Compound	Space group	Theory	Result
Hf4ZnPN2	P-6m2	r²SCAN	interband part of Im ε(ω) at a photon energy of 3 eV 12; interband part of Im ε(ω) at a photon energy of 5 eV 6.1
La3Pt2Zn9	Immm	r²SCAN	average Bader volume of La 21.9 Å3; average Bader volume of Pt 24.2 Å3; average Bader volume of Zn 16.9 Å3
Sc2CoCuGa4	Amm2	r²SCAN	reflectivity (450 nm) 50 %; reflectivity (550 nm) 52 %; reflectivity (633 nm) 54 %; reflectivity (650 nm) 54 %
Zr6C2N	P-31m	r²SCAN	magnetic moment at the Zr site 0.07 Bohr magnetons
Ho2NiB4O10	P21/c	r2SCAN+U	mean Ni spin moment together with the spin it induces in its surroundings 2 Bohr magnetons
Sr3Sc2O5Cl2	I4/mmm	r²SCAN	calculated E_gap 4.6 eV
Y4Co3Ge8	Pmm2	r²SCAN	interband part of Im ε(ω) at a photon energy of 0.5 eV 58; interband part of Im ε(ω) at a photon energy of 0.75 eV 35; interband part of Im ε(ω) at a photon energy of 1 eV 23; interband part of Im ε(ω) at a photon energy of 1.25 eV 15; interband part of Im ε(ω) at a photon energy of 1.5 eV 14; interband part of Im ε(ω) at a photon energy of 2 eV 14
Ca2Pd2Cu4P5	I4/mmm	r²SCAN	reflectivity (450 nm) 40 %; reflectivity (550 nm) 38 %; reflectivity (633 nm) 33 %; reflectivity (650 nm) 32 %
BaCa2Au6	Immm	r²SCAN	CIELAB lightness L* 76; CIELAB red-green coordinate a* -1; CIELAB b* 3; CIELAB chroma C* 4
Fe5NiPt2	Pbam	r²SCAN	shortest Fe–Fe distance 2.58 Å; closest Fe–Ni contact distance 2.58 Å; closest Fe–Pt contact distance 2.61 Å
Sc6RuRh	I4/mmm	r²SCAN	density of states at the Fermi level 0.57 per eV per atom
Cs2Pd3(P2O7)2	Cmc21	r2SCAN shifted to the HSE06 gap	zero-frequency electronic refractive index 1.71; ion-clamped dielectric constant 2.91; real part of the complex refractive index at 589 nm 1.74; zero-frequency electronic birefringence Δn(0) 0.048; birefringence Δn at 589 nm 0.057; V_d 25